{"compound": "Li4Ca3Si2N6", "space_group": "C2/m, monoclinic", "method": "r2SCAN", "density [g/cc]": 2.86, "cohesive energy of the solid [eV per atom]": 4.53}
{"compound": "CaDy2O4", "space_group": "Fd-3m, cubic", "method": "r²SCAN+rVV10", "density [g/cc]": 6.50, "energy relative to competing phases [meV per atom]": 71}
{"compound": "YTe3 (yttrium tritelluride)", "space_group": "Cmcm, orthorhombic", "method": "r²SCAN+D4", "density [g/cc]": 6.49, "energy relative to competing phases [meV per atom]": -16, "N(EF) [per eV per atom]": 0.20}
{"compound": "FeAsO4·H2O", "space_group": "C2/c, monoclinic", "method": "r²SCAN+U", "density [g/cc]": 3.74, "energy relative to competing phases [meV per atom]": 1}
{"compound": "BiCuO2", "space_group": "P2_1/m, monoclinic", "method": "r²SCAN+U+rVV10", "density [g/cc]": 8.02, "energy relative to competing phases [meV per atom]": 42}
{"compound": "Rb2Cr4O7", "space_group": "P21/m", "method": "r2SCAN", "density [g/cc]": 5.21, "energy relative to competing phases [meV per atom]": 3, "cohesive energy of the solid [eV per atom]": 4.94}
{"compound": "γ-GeSe", "space_group": "P63mc", "method": "optB86b-vdW", "density [g/cc]": 5.24, "energy relative to competing phases [meV per atom]": -93, "measured": "GeSe (Pnma): density = 5.6 g/cm³"}
{"compound": "LaHf2N3", "space_group": "P-3m1, trigonal", "method": "r2SCAN", "density [g/cc]": 11.10, "energy relative to competing phases [meV per atom]": -22, "cohesive energy of the solid [eV per atom]": 7.02, "N(EF) [per eV per atom]": 0.23}